DFT results

Crystal & Symmetry & Case & Functional & Remark & Result \\
\hline
Mo & - & V$_{\mathrm{Mo}}$-Ta$_{\mathrm{Mo}}$ complex, at the energy minimum of the migration path & RPBE & a rival form or path lies close; the same calculation in PBEsol missed its lab check & P$_{min}$, lowest principal value of the elastic dipole tensor P$_{ij}$ (P > 0 for expansion) -5.3 eV; middle principal value of the elastic dipole tensor P$_{ij}$ (positive = expands the crystal) -5.3 eV; largest principal value of the elastic dipole tensor (positive for lattice expansion) -5.1 eV \\
wurtzite-structure AlN containing 12.5 at.% calcium and 12.5 at.% zirconium relative to total cations & - & σ = 0, monodomain, single SQS configuration, Al$_{36}$Ca$_6$Zr$_6$N$_{48}$ & r2SCAN & not checked against measurements & stiffness coefficient C11 295 GPa; stiffness coefficient C12 136 GPa; stiffness coefficient C13 115 GPa; stiffness coefficient C33 241 GPa; stiffness coefficient C44 92 GPa \\
low-density a-InGaZnO$_4$ (ρ = 5.53 g/cm³) & - & O atom (bonded to 1 In, 1 Ga and 1 Zn; 3.56 Å from the defect) at an O vacancy holding one H (charge +1; as H on metal; the missing O was bonded to 1 Ga and 2 Zn; nearest metals Ga at 1.7 Å, Zn at 2.0 Å, Ga at 3.0 Å, Zn at 3.1 Å and Ga at 3.7 Å) & r2SCAN & such values missed their lab check; a learned potential made the glass & oxygen-17 quadrupolar coupling C_Q 3.87 MHz; quadrupolar asymmetry parameter η$_Q$ 0.10 \\
amorphous SiO$_2$ film surface with an areal OH density of 4.1/nm² & - & reaction O-H* + HfCl4 → O-HfCl3* + HCl at a full inhibitor layer of dichlorodimethylsilane (bound by SiMe2Cl2 + H* → SiC2H6Cl* + HCl; 2.8 per nm²), 1.45 nm² supercell, gas pressure 10 Pa & transition-state theory on rev-vdW-DF2//r2SCAN+rVV10 & not checked against measurements; one patch of a glass that a learned potential made; the slab has a lower form; with estimated vibrations & Arrhenius activation energy of the reaction from the adsorbed state at 250 °C 0.73 eV; common logarithm of the forward reaction rate coefficient (per second, from the adsorbed state) at 250 °C 6.1; log10 k$_r$ (reverse reaction, k$_r$ in s⁻¹) at 250 °C 10.0; Arrhenius activation energy for desorption of the gaseous product at 250 °C 0.31 eV; log10[k$_{des}$(product) (s⁻¹)] at 250 °C 12.6; log10 of the reactive sticking coefficient at 250 °C -7.9 \\
gas-phase dissociation SiCl3(OiPr) → SiCl2(OiPr) + Cl & - & - & r2SCAN-D4//ωB97X-D3(BJ) & not checked against measurements & bond dissociation energy (BDE) at 0 K 4.69 eV \\
gas-phase dissociative ionization e⁻ + Sn(iPr)(NMe2)2 → Sn(iPr)(NMe2)⁺ + NMe2 + 2 e⁻ & - & - & PBE0-D3(BJ)//ωB97X-D3(BJ) & not checked against measurements & thermodynamic threshold energy at 0 K 8.17 eV \\
an O vacancy with added F near the interface of amorphous Al2O3 on amorphous InGaZnO4 & - & 6.4 Å into the amorphous InGaZnO4 from interface 1 & HSE06 & one site in one model & total spin moment in charge state +1 0.00 μB; closest-neighbor bond length of the F atom, to Zn, charge state +1 2.023 Å; q$_{IAO}$(F), charge state +1 -0.61 e \\
bare C54-TiSi2(001) & - & reaction Ru(tmm)(CO)3 → Ru(CO)3* + tmm* (Ru(tmm)(CO)3 = tricarbonyl(trimethylenemethane)ruthenium) at a full inhibitor layer of butanethiol (bound by BuSH → C4H9S* + H*; 5.1 per nm²), less one molecule per cell,, 1.57 nm² cell, gas at 10 Pa & transition-state theory on rev-vdW-DF2//r2SCAN+rVV10 & not checked against measurements; from a constrained structure, not a true saddle; the final products' energy is unknown; the slab has a lower form; with estimated vibrations & log10 of the net rate per site in s⁻¹ at 150 °C, for this reaction in the absence of competing ones -42.3; log10 of the net rate per site in s⁻¹ at 250 °C, for this reaction in the absence of competing ones -34.6; log10 of the net rate per site in s⁻¹ at 350 °C, for this reaction in the absence of competing ones -29.4 \\
amorphous indium gallium zinc oxide with an atomic ratio of In:Ga:Zn = 1:1:2 & - & In atom (neighbours O at 2.02, 2.05, 2.10, 2.13 and 2.33 Å; nearest metal Ga at 3.04 Å; 5.16 Å from the defect) at an O vacancy (charge +1; the missing O was bonded to 1 In, 1 Ga and 2 Zn; nearest metals Zn at 1.8 Å, In at 2.0 Å, Zn at 2.3 Å, Ga at 2.5 Å and Zn at 3.2 Å) & r2SCAN & a learned potential made the glass; it may ionize in a larger cell; this form is never the stable one in HSE06 & s-channel spin population in the atom's projector augmented-wave sphere 0.003 electrons; spin-up minus spin-down p occupancy of the atom's PAW sphere 0.001 electrons; d-orbital spin population in the atom's PAW sphere 0.001 electrons \\
polar orthorhombic (Pca21) HfO2 with Gd on 6.25% of the cation sites and compensating vacancies on 1.56% of the O sites & - & stress-free, one quasi-random Hf30Gd2O63 cell & PBEsol & - & direction-averaged clamped-strain static permittivity 22.6; static dielectric constant along the long a axis at fixed strain 20.0; clamped static relative permittivity along b 24.4; polar-axis (c) static dielectric constant, strain-clamped 23.3 \\
the gas-phase reaction Mo(NtBu)2(NMe2)2 → Mo(NtBu)2H(NMe2) + MeN=CH2 & - & - & r2SCAN-D4//PBE0-D3(BJ) & not checked against measurements & H$_{TS}$ − H$_{reactants}$ at 298 K, single step 184.5 kJ mol⁻¹ \\
gaseous SnMe2(OH) & - & name: hydroxodimethyltin & ωB97X-D3(BJ) & - & zero-point vibrational energy 2.306 eV \\
gas-phase dissociation AlBr3(NHMe2)⁻ → AlBr2(NHMe2)⁻ + Br & - & - & ωB97M-V//ωB97X-D3(BJ) & not checked against measurements & D(0 K) 2.97 eV \\
GaN & - & Zn$_{\mathrm{Ga}}$ center, total spin moment of 1 μB in the 0 charge state and 0 μB in the -1 charge state & HSE06 & - & configuration coordinate displacement ΔQ for the 0/-1 transition 1.34 amu^½ Å; ΔR$_{max}$ between charge states 0 and -1 0.10 Å \\
FeSi-type ZrSb & - & crystal structure from r2SCAN & LAK & - & ballistic-limit conductance per cross-sectional area, current crossing the (001) plane 0.399 ×10¹⁵ S/m²; ballistic-limit conductance per cross-sectional area, current crossing the (110) plane 0.388 ×10¹⁵ S/m²; ballistic-limit conductance per cross-sectional area, current crossing the (111) plane 0.400 ×10¹⁵ S/m² \\
reaction Ru(cymene)* + O* → Ru(cyclo[C(C(CH3)2)CHCHC(CH3)CHCH])* + OH* on Ru(10-11) & - & cymene: p-cymene & harmonic transition-state theory on optB88-vdW//rev-vdW-DF2 & the same calculation in rev-vdW-DF2 missed its lab check on barriers; the barrier may be too low, as DFT didn't follow the whole path & lg(k$_f$/s⁻¹) at 200 °C, site-normalised, unit coverages -1.1; lg(k$_f$/s⁻¹) at 300 °C, site-normalised, unit coverages 1.5; lg(k$_f$/s⁻¹) at 400 °C, site-normalised, unit coverages 3.3; 300 °C reverse rate constant per site at unit coverages, log10(k/s⁻¹) 2.0 \\
AlN(0001), with OH on three in four of the top Al atoms and H2O on the rest & - & surface Al atom (bonded to O and 3 N; 1.8 Å below the surface's top heavy atom; one of 12 alike) & r2SCAN+rVV10 & the slab has an unscreened polarization field; the surface is metastable, as it has a lower form & Al–O bond length 1.77 Å; distance from Al to its nearest bonded N neighbour 1.89 Å; maximum Al–N bond length 1.90 Å \\
V_O + H near the interface of a-Al$_2$O$_3$ on a-In$_3$GaZn$_2$O$_8$ & - & in the amorphous In$_3$GaZn$_2$O$_8$, 1.3 Å away from interface 1 & HISS & one site in one model; a nearby site is lower; a lower state of another sort isn't counted; a lower structure may be missing; the passivant doesn't stay bonded at the defect; not checked against measurements & E$_{bind}$ of H (isolated-atom reference, positive = stable against loss of the atom), same charge +2 with and without the atom 2.15 eV \\
elementary step Rh(CO)* → Rh* + CO* over the (111) facet of rhodium with oxygen preadsorbed at 7.9 atoms nm⁻² & - & periodic surface cell of 1.01 square nanometres & r2SCAN+rVV10//rev-vdW-DF2 & this method puts whole depositions too far uphill; the layer rearranges into a higher form than its reference, and a lower one may exist; the search may have missed a lower arrangement of the layer; the slab's lower magnetic state isn't used & energy change of the surface reaction, each species adsorbed on its own -0.14 eV \\
gas-phase reaction CH3NHCH2CH2N(CH3)CH3 → CH3NHCH2CH2NCH3 + CH3 & - & - & ωB97M-V//PBE0-D3(BJ) & not checked against measurements & ΔH$_{rxn}$ at 298 K 314.3 kJ mol⁻¹ \\
aqueous-phase ligand substitution [Ca(H$_2$O)$_8$]²⁺ + Cl⁻ → [CaCl(H$_2$O)$_6$]⁺ + 2 H$_2$O & - & - & PBE0-D3(BJ)/SMD//B3LYP-D4 with 12 explicit outer waters & the same calculation in ωB97M-V/SMD missed its lab check; the method's mean absolute error on like measurements is 2.2 log units & binding constant expressed as log10 K at 25 °C 0.3 \\
In-doped rocksalt AlN with 33.3% of the cation sites substituted & - & 0 GPa, Al$_{32}$In$_{16}$N$_{48}$ quasirandom supercell, single configuration & r2SCAN & not checked against measurements & a-axis lattice constant 4.291 Å \\
Zr & P6$_3$/mmc & ⟨a⟩ edge dislocation on the basal plane, b = 1/3⟨11-20⟩, line direction ⟨1-100⟩, slip plane (0001), dislocation dipole array with core separation 27 Å & PBEsol & not checked against measurements; includes a splitting whose width the cell sets & core energy for a core radius of one Burgers vector 0.195 eV/Å \\
NiSi & Pnma & freestanding 0.77-nm-thick (100)-oriented thin film, 12 atomic planes, both surfaces ending in Si 0.87 Å above the adjacent Ni plane as cut, ordered H overlayer adsorbed on the upper surface at 5.4 atoms nm⁻², current in the [010] direction at 300 K, from atomic-sphere projections & r2SCAN & - & proportion of the total ballistic conductance G$_{bal}$ in the hydrogen adlayer 0.4 %; layer-resolved ballistic conductance fraction (layer 1 from the top, Si plane) 5.0 %; layer-resolved ballistic conductance fraction (layer 2 from the top, Ni plane) 10.5 %; layer-resolved ballistic conductance fraction (layer 3 from the top, Ni plane) 11.7 %; layer-resolved ballistic conductance fraction (layer 4 from the top, Si plane) 2.3 %; layer-resolved ballistic conductance fraction (layer 5 from the top, Si plane) 2.8 % \\